* (101)-oriented α-cristobalite SiO₂ with a single-silanol surface concentration of 4.9 × 10¹⁴ cm⁻², C atom (in C12H31MoN4; bonded to 3 H and C; C-C 1.53 Å; one of 3 alike) of the adsorbed product of the step O-H* + Mo(NtBu)2(NMe2)2 → O-Mo(NtBu)(NHtBu)(NMe2)2*, coverage 0.61 × 10¹⁴ cm⁻²: HSE06 ΔSCF on r2SCAN+rVV10 geometries (remark: its lab check passed, but had no case like this; the product may have lower forms) C 1s binding energy (referenced to the vacuum level of the adsorbate-free surface, calibrated to one measured line) 290.03 eV
* Ti-N cleavage by aqueous OH⁻ etchant on surface-oxidized Ti nitride (surface cluster model Ti(OH)₃-NHTi(OH)₃), with 3 extra water molecules treated explicitly, 1 mol L⁻¹ etchant, via hydrolysis: ωB97M-V/SMD//B3LYP-D4 (remark: this method missed its lab check; includes the metal's uptake of water; the metal may hold too few waters; forms with a further bridge, which can be much lower, were left out) Eel(reactant complex) − Eel(separated reactants) -159.5 kJ mol⁻¹, electronic energy of the transition state relative to the separated reactants (Ti-N breaks and H transfer) -119.6 kJ/mol, ΔE_elec of the product complex vs. separated reactants -188.1 kJ mol⁻¹
* Σ51 (551)[1-10] symmetric tilt grain boundary in rock-salt TiC: r²SCAN largest interstitial void radius, measured to the nearest nucleus 2.07 Å
* reaction Ru(acac)* + H* → Ru* + Hacac* on Ru(0001), Hacac: acetylacetone (enol), acac: acetylacetonate: r2SCAN+rVV10//rev-vdW-DF2 (remark: the same calculation in rev-vdW-DF2 missed its lab check) activation energy relative to the separately adsorbed reactants 1.80 eV
* gaseous ZnCl(OEt)⁺, doublet, cation of: chloro(ethoxo)zinc: ωB97X-D3(BJ) zero-point vibrational energy 1.847 eV
* CdTe [F-43m, no. 216], pure shear stress on the (111) plane in the [1-10] direction: r²SCAN change in volume when sheared to 21% strain -1.8 %, change in volume when sheared to 24.5% strain -2.5 %, change in volume when sheared to 28% strain -3.5 %, change in volume when sheared to 31.5% strain -4.5 %, change in volume when sheared to 35% strain -5.6 %, change in volume when sheared to 38.5% strain -6.7 %
* a-InZnO (In:Zn = 5:1), In atom (neighbours O at 2.04, 2.10, 2.17, 2.25, 2.25 and 2.34 Å; nearest metal Zn at 2.98 Å; 3.95 Å from the defect) at an O vacancy holding two H (charge +1; as two H on metals; the missing O was bonded to 4 In and 1 Zn; nearest metals Zn at 1.9 Å, In at 2.4 Å, In at 2.6 Å, In at 2.8 Å and In at 2.8 Å): HSE06 on r2SCAN geometries (remark: a learned potential made the glass; the structure isn't a minimum in HSE06; this method's Ga and In couplings were 30 to 70% too small in two measured radicals; the isotropic part lacks core polarization; this form is never the stable one in HSE06) ¹¹⁵In isotropic hyperfine coupling constant -20.2 MHz, ¹¹⁵In hyperfine interaction along the principal axis of weakest coupling -19.8 MHz, principal value of A(¹¹⁵In) with the second-largest magnitude -20.1 MHz, principal hyperfine parameter Aii of ¹¹⁵In (largest in magnitude) -20.7 MHz
* tetragonal Hf₀.₅Zr₀.₅O₂:Ge (P42/nmc, Ge at 6.25% of cations), epitaxially strained to the (111) plane of the polar phase at -3% biaxial strain, in its own lowest-energy orientation, single Hf₁₅Zr₁₅Ge₂O₆₄ SQS: r2SCAN+rVV10 (remark: the tetragonal cell is distorted, and is tetragonal only on average) average Bader charge per Ge atom 2.51 e, average Bader charge per Hf atom 2.73 e, average Bader charge per Zr atom 2.69 e, average Bader charge per O atom -1.35 e
* B-O bond breaking by aqueous H₃PO₄ etchant in a B(OH)F-OSi(OH)₃ cluster model of BSG (borosilicate glass), 1 M etchant, 3 more waters treated explicitly, associative channel: PBE0-D3(BJ)/SMD//B3LYP-D4 (remark: this method missed its lab check) Gibbs free energy of association of the separated reactants into the reactant complex at 25 °C 11.6 kJ mol⁻¹, Gibbs free energy at 25 °C of adduct intermediate Int1 referenced to the infinitely separated reactants -8.3 kJ mol⁻¹, G(TS2, 2 H transfers) − G(separated reactants) at 25 °C 30.4 kJ mol⁻¹, ΔG(separated reactants → adduct Int2) at 25 °C 28.7 kJ mol⁻¹, Gibbs free energy change from the isolated reactants to transition state 3 (boron–oxygen bond scission) at 25 °C 39.3 kJ mol⁻¹, Gibbs free energy of the product complex relative to the separated reactants at 25 °C 15.8 kJ mol⁻¹
* otherwise H-passivated Si(001)-(2×1) surface, band of the Si-Cl stretch of Cl bonded to Si (the lower in wavenumber of 2 such; 2 modes per cell) at the reacting site after the step SiH2Cl2(g) → SiH2Cl* + Cl* (at the two atoms of one dimer (bare Si and bare C)), simulation cell of 2.4 nm²: rev-vdW-DF2 (remark: not checked against measurements; the product may have lower forms; less sure, as it couples to atoms that were held) out-of-plane IR intensity per cell 19 km/mol
* amorphous In-Ga-Zn oxide (In:Ga:Zn = 1:3:6), Zn atom (bonded to 5 O; 2.58 Å from the defect) at an O vacancy (charge 0; the missing O was bonded to 1 Ga and 2 Zn; nearest metals Zn at 1.6 Å, Ga at 1.6 Å, Zn at 2.2 Å, Zn at 2.6 Å and Ga at 3.3 Å): r²SCAN (remark: not checked against measurements; a learned potential made the glass; with the core hole its sign may differ) Zn 1s binding energy shift in the initial-state approximation, relative to the Zn mean in the pristine film -0.30 eV, Zn 1s BE shift (initial state only, same atom, defective minus pristine) 0.14 eV
* gaseous IrMe2, name: dimethyliridium: ωB97M-V//ωB97X-D3(BJ) (remark: a ground state's spin is unsure) E(anion//anion) − E(anion//neutral) -0.02 eV
* OH⁻-induced Ge–O bond breaking in the oxidized-SiGe model compound GeF₃-OSiH₃ in water, 1 M etchant, 3 more waters treated explicitly, associative channel: PBE0-D3(BJ)/SMD//B3LYP-D4 (remark: this method missed its lab check; rough, as its top isn't a saddle) ΔG‡(25 °C, largest rise from reactants or any earlier minimum) 40.5 kJ mol⁻¹, lg(k/s⁻¹) per bond from Eyring theory at 25 °C and c(etchant) = 1 mol/L 5.7
* gaseous Rh(CH2CHCH2)3: PBE0-D3(BJ) minimum Rh–C distance between the central atom and the ligands 2.123 Å, longest center-to-ligand Rh-C distance 2.215 Å, IAO charge on the central Rh 0.80 e, net Bader charge on the Rh center 0.53 e
* TaN [P-6m2, no. 187], freestanding 0.51 nm (10-10) film, 4 atomic layers thick, inequivalent surfaces, Ta termination on top: r²SCAN (remark: this method missed its lab check on elements' work functions) average work function of the top and bottom surfaces 5.62 eV
* reaction RuO₂F₂(g) + e⁻ → RuOF₂⁺(g) + O⁻(g) + e⁻: r2SCAN-D4//ωB97X-D3(BJ) (remark: not checked against measurements; a ground state's spin is unsure) thermochemical threshold at 0 K 12.87 eV